First-principles data

At the transition-state theory on rev-vdW-DF2//r2SCAN+rVV10 level, the reaction Ru(tmm)(CO)3 → C7H5O3Ru* + H* (by C-H scission; Ru(tmm)(CO)3 = tricarbonyl(trimethylenemethane)ruthenium) at a full inhibitor layer of 1,2-ethanedithiol (bound by ethanedithiol → C2H5S2* + ½ H2; 3.2 per nm²) on clean Ru(0001) (cell footprint 1.57 nm², gas pressure set to 10 Pa) (remark: not checked against measurements; with estimated vibrations) shows a log10 of the rate constant from the adsorbed state in s⁻¹ at 250 °C of 2.3.

According to transition-state theory on optB88-vdW//r2SCAN+rVV10, the reaction HfCl4 → HfCl3* + Cl* at a full inhibitor layer of imidazole (bound by imidazole → C3H3N2* + ½ H2; 6.1 per nm²) on clean W(110) (cell footprint 1.48 nm², gas pressure set to 10 Pa) (remark: not checked against measurements; the inhibitors move aside, over an unknown barrier; with estimated vibrations) has a log10 of the rate constant from the adsorbed state in s⁻¹ at 250 °C of -4.3.

At the transition-state theory on rev-vdW-DF2//r2SCAN+rVV10 level, the reaction [C4H9S]* + Ru(tmm)(CO)3 → [C4H9S]Ru(tmm)(CO)2* + CO (Ru(tmm)(CO)3 = tricarbonyl(trimethylenemethane)ruthenium) at a full inhibitor layer of butanethiol (bound by BuSH → C4H9S* + ½ H2; 5.9 per nm²) on bare Cu(100) (1.01 nm² cell, gas at 10 Pa) (remark: not checked against measurements; from a constrained structure, not a true saddle; with estimated vibrations) shows a log10 of the rate constant from the adsorbed state in s⁻¹ at 250 °C of -49.7.

According to transition-state theory on optB88-vdW//r2SCAN+rVV10, the reaction O-H* + HfCp(OMe)3 → O-Hf(C5H5)(OMe)2* + MeOH (HfCp(OMe)3 = (cyclopentadienyl)trimethoxohafnium) at a full inhibitor layer of bis(dimethylamino)dimethylsilane (bound by SiMe2(NMe2)2 + H* → SiC4H12N* + C2H7N; 1.7 per nm²) on non-crystalline HfO2 with 6.7 surface OH groups per square nanometer (cell footprint 1.19 nm², gas pressure set to 10 Pa) (remark: not checked against measurements; from a constrained structure, not a true saddle; includes a rearrangement of the surface; one patch of a glass that a learned potential made; the top may be a constrained point on the way into the layer; with estimated vibrations) has a log10 of the rate constant from the adsorbed state in s⁻¹ at 250 °C of 0.2.

According to transition-state theory on rev-vdW-DF2//r2SCAN+rVV10, the reaction Si(nPr)Cl3 → SiC3H7Cl2* + Cl* (Si(nPr)Cl3 = trichloro(propyl)silane) on clean TiN(100) (cell footprint 1.16 nm², gas pressure set to 10 Pa) (remark: this method missed its lab check on sticking probabilities; its electronic state is in doubt) has a log10 of the rate constant from the adsorbed state in s⁻¹ at 250 °C of 2.2, a log10 of the reverse rate constant in s⁻¹ at 250 °C of -4.7 and a log10 γ (γ = reaction probability per collision) at 250 °C of -1.9.

At the transition-state theory on HSE06-D3(BJ)//r2SCAN+rVV10 level, the reaction C10H23Si* + H2 → C10H24Si + H* at a full inhibitor layer of (dimethylamino)dimethyl(octyl)silane (bound by SiMe2(nOct)(NMe2) + H* → SiC10H23* + C2H7N; 2.7 per nm²) on non-crystalline Al2O3 with 7.2 surface OH groups per square nanometer (cell footprint 1.11 nm², gas pressure set to 10 Pa) (remark: r2SCAN+rVV10 missed its lab check on layers' densities and losses; a lower path may exist; crowded by its periodic images; includes a surface proton's move; one patch of a glass that a learned potential made; other bonds change too; the slab has a lower form; with estimated vibrations) shows a log10 of the rate constant from the adsorbed state in s⁻¹ at 250 °C of -11.2.

According to transition-state theory on rev-vdW-DF2//r2SCAN+rVV10, the reaction [C6H6N]* + Hf(NMe2)4 → NMe2* + [C6H6N]Hf(NMe2)3 (Hf(NMe2)4 = tetrakis(dimethylamido)hafnium) at a full inhibitor layer of aniline (bound by aniline → C6H6N* + ½ H2; 3.9 per nm²) on Mo(110)-(2×1)-O (0.5 ML, threefold hollow sites) (cell footprint 1.82 nm², gas pressure set to 10 Pa) (remark: not checked against measurements; from a constrained structure, not a true saddle; with estimated vibrations) has a log10 of the rate constant from the adsorbed state in s⁻¹ at 250 °C of -29.6.

According to transition-state theory on optB88-vdW//r2SCAN+rVV10, the reaction MoCp2H2 → MoH(C5H5)2* + H* (MoCp2H2 = bis(cyclopentadienyl)dihydridomolybdenum) on non-crystalline Ta2O5 with 4.7 surface OH groups per square nanometer (cell footprint 1.27 nm², gas pressure set to 10 Pa) (remark: r2SCAN+rVV10 missed its lab check on sticking probabilities; one patch of a glass that a learned potential made; the slab has a lower form; with estimated vibrations) has a log10 of the rate constant from the adsorbed state in s⁻¹ at 250 °C of -3.3.

According to transition-state theory on ωB97M-V//r2SCAN+rVV10, the reaction O-[C5H13O2Si]* + HfCl4 → O-HfCl3* + [C5H13O2Si]Cl* at a full inhibitor layer of trimethoxy(propyl)silane (bound by Si(nPr)(OMe)3 + H* → SiC5H13O2* + CH4O; 2.0 per nm²) on non-crystalline TiO2 with 4.1 surface OH groups per square nanometer (cell footprint 1.46 nm², gas pressure set to 10 Pa) (remark: not checked against measurements; from a constrained structure, not a true saddle; one patch of a glass that a learned potential made; the top may be a constrained point on the way into the layer; with estimated vibrations) has a log10 of the rate constant from the adsorbed state in s⁻¹ at 250 °C of 1.6.

At the transition-state theory on HSE06-D3(BJ)//r2SCAN+rVV10 level, the reaction MoO2Cl2 → MoO2Cl* + Cl* at a full inhibitor layer of 3-hexyne (bound by hexyne + H* → C6H11*; 2.8 per nm²), less one molecule per cell, on model of the native oxide film on cobalt, wurtzite CoO(0001) with bridging OH at a surface density of 5.7 nm⁻² (cell footprint 1.40 nm², gas pressure set to 10 Pa) (remark: not checked against measurements; a lower path may exist; a surface atom is drawn up, over an unknown barrier; from a constrained structure, not a true saddle; the rate leaves out the wait in a deeper state, so may be far too fast; the reference layer relaxed to a lower form; the top may be a constrained point on the way into the layer; with estimated vibrations) shows a log10 of the rate constant from the adsorbed state in s⁻¹ at 400 °C of 0.2.

According to transition-state theory on optB88-vdW//r2SCAN+rVV10, the reaction Co(C5H5)(CO)* + H2 → CoH(C5H5)(CO)* + H* (with that H on an atom that held the fragment) on amorphous Si3N4 with 4.3 NH2 and 4.3 NH per nm², carrying the product of CoCp(CO)2 → Co(C5H5)(CO)* + CO (1.16 nm² cell, gas at 10 Pa) (remark: not checked against measurements; a spin crossing wasn't calculated; from a constrained structure, not a true saddle; its edge-sharing tetrahedra may be unusually reactive; its electronic state is in doubt; one patch of a glass that a learned potential made; the precursor's own reaction is doubtful; the slab has a lower form; with estimated vibrations) has a log10 of the rate constant from the adsorbed state in s⁻¹ at 250 °C of 4.2.

At the transition-state theory on rev-vdW-DF2//r2SCAN+rVV10 level, the reaction Si-H* + HfCp(NMe2)3 → Si-Hf(C5H5)(NMe2)2* + HNMe2 (HfCp(NMe2)3 = (cyclopentadienyl)tris(dimethylamido)hafnium) on Si0.5Ge0.5(100)-(2×1) with the dangling bond of each dimer atom saturated by one H (cell footprint 1.22 nm², gas pressure set to 10 Pa) (remark: this method missed its lab check on sticking probabilities; one random arrangement of the alloy; with estimated vibrations) shows a log10 of the rate constant from the adsorbed state in s⁻¹ at 250 °C of 7.4.

According to transition-state theory on optB88-vdW//r2SCAN+rVV10, the reaction Hf(MeCp)2Me2 → Hf(MeCp)Me2* + MeCp* (Hf(MeCp)2Me2 = dimethylbis(methylcyclopentadienyl)hafnium) on clean Co(0001) (cell footprint 1.47 nm², gas pressure set to 10 Pa) (remark: r2SCAN+rVV10 missed its lab check on sticking probabilities; from a constrained structure, not a true saddle; with estimated vibrations) has a log10 of the rate constant from the adsorbed state in s⁻¹ at 250 °C of 4.0.

At the transition-state theory on optB88-vdW//r2SCAN+rVV10 level, the reaction Mo(CO)2(NO)* + H2 → MoH(CO)2(NO)* + H* (with that H on an atom that held the fragment) on methylated amorphous SiO2 (a model of SiOCH), with 2.8 Si-CH3 and 1.4 OH per nm², carrying the product of O-H* + Mo(MeCp)(CO)2(NO) → O-Mo(CO)2(NO)* + MeCpH (1.45 nm² cell, gas at 10 Pa) (remark: not checked against measurements; one patch of a glass that a learned potential made; the slab may have a lower form; with estimated vibrations) shows a log10 of the rate constant from the adsorbed state in s⁻¹ at 250 °C of 3.1.

According to transition-state theory on rev-vdW-DF2//r2SCAN+rVV10, the reaction Si3H8 → SiH2(SiH3)* + SiH3* (opening one of the surface's Si-Si bonds) on Si(110) surface with each topmost Si atom capped by one hydrogen atom (cell footprint 1.25 nm², gas pressure set to 10 Pa) (remark: this method missed its lab check on sticking probabilities; with estimated vibrations) has a log10 of the rate constant from the adsorbed state in s⁻¹ at 250 °C of -15.7.

According to transition-state theory on optB88-vdW//r2SCAN+rVV10, the reaction O-H* + MoCl5 → O-MoCl4* + HCl at a full inhibitor layer of ethanol (bound by EtOH + OH* → C2H5O* + H2O; 3.4 per nm²), less one molecule per cell, on native oxide of tungsten, modeled as amorphous WO3 with 4.1 OH per nm² (cell footprint 1.46 nm², gas pressure set to 10 Pa) (remark: not checked against measurements; a lower path may exist; from a constrained structure, not a true saddle; one patch of a glass that a learned potential made; the products lie above the transition state; with estimated vibrations) has a log10 of the rate constant from the adsorbed state in s⁻¹ at 400 °C of 5.4.

According to transition-state theory on rev-vdW-DF2//r2SCAN+rVV10, the reaction Hf(NMe2)4 → C8H23HfN4* + H* (by C-H scission; Hf(NMe2)4 = tetrakis(dimethylamido)hafnium) at a full inhibitor layer of butylphosphonic acid (bound by BuPO3H2 → PC4H10O3* + ½ H2; 4.8 per nm²) on clean Pt(111) (cell footprint 1.67 nm², gas pressure set to 10 Pa) (remark: not checked against measurements; from a constrained structure, not a true saddle; its electronic state is in doubt; other bonds change too; with estimated vibrations) has a log10 of the rate constant from the adsorbed state in s⁻¹ at 250 °C of -51.2.

According to transition-state theory on optB88-vdW//r2SCAN+rVV10, the reaction MoCl5 → MoCl4* + Cl* at a full inhibitor layer of bis(dimethylamino)dimethylsilane (bound by SiMe2(NMe2)2 + H* → SiC4H12N* + C2H7N; 2.0 per nm²) on Mo native oxide, modeled as a-MoO3 with 4.1 OH/nm² (cell footprint 1.46 nm², gas pressure set to 10 Pa) (remark: not checked against measurements; a structure isn't fully relaxed; an unconfirmed saddle; one patch of a glass that a learned potential made; with estimated vibrations) has a log10 of the rate constant from the adsorbed state in s⁻¹ at 400 °C of 13.0.

According to transition-state theory on optB88-vdW//r2SCAN+rVV10, the reaction Hf(NEtMe)4 → Hf(NEtMe)3* + NEtMe* (with further changes of bonds; Hf(NEtMe)4 = tetrakis(ethylmethylamido)hafnium) on hydroxylated wurtzite ZnO(0001) (5.6 bridging OH/nm²) (cell footprint 1.08 nm², gas pressure set to 10 Pa) (remark: r2SCAN+rVV10 missed its lab check on sticking probabilities; crowded by its periodic images; includes a rearrangement of the surface; the polar slab has an unscreened field) has a log10 of the rate constant from the adsorbed state in s⁻¹ at 250 °C of 6.9.

At the transition-state theory on optB88-vdW//r2SCAN+rVV10 level, the reaction [C4H9S]* + Hf(NMe2)4 → NMe2* + [C4H9S]Hf(NMe2)3 (Hf(NMe2)4 = tetrakis(dimethylamido)hafnium) at a full inhibitor layer of butanethiol (bound by BuSH → C4H9S* + H*; 5.1 per nm²), less one molecule per cell, on bare (001) face of TiSi2 in the C54 structure (Strukturbericht notation) (cell footprint 1.57 nm², gas pressure set to 10 Pa) (remark: not checked against measurements; from a constrained structure, not a true saddle; the slab has a lower form; the true top may be higher; with estimated vibrations) shows a log10 of the rate constant from the adsorbed state in s⁻¹ at 250 °C of -15.0 and a log10 γ (γ = reaction probability per collision) at 250 °C of -25.4.

According to transition-state theory on optB88-vdW//r2SCAN+rVV10, the reaction Zr(NMe2)4 → Zr(NMe2)3* + NMe2* (Zr(NMe2)4 = tetrakis(dimethylamido)zirconium) at a full inhibitor layer of aniline (bound by aniline + OH* → C6H6N* + H2O; 2.3 per nm²), less one molecule per cell, on hydroxylated monoclinic ZrO2(-111), with 4.5 bridging OH per nm² (1.33 nm² cell, gas at 10 Pa) (remark: not checked against measurements; with estimated vibrations) has a log10 of the rate constant from the adsorbed state in s⁻¹ at 250 °C of 8.7.

At the transition-state theory on optB88-vdW//r2SCAN+rVV10 level, the reaction Hf(NEtMe)4 → Hf(NEtMe)3* + NEtMe* (Hf(NEtMe)4 = tetrakis(ethylmethylamido)hafnium) on clean NiAl(110) (cell footprint 0.92 nm², gas pressure set to 10 Pa) (remark: r2SCAN+rVV10 missed its lab check on sticking probabilities; crowded by its periodic images) shows a log10 of the rate constant from the adsorbed state in s⁻¹ at 250 °C of 7.1.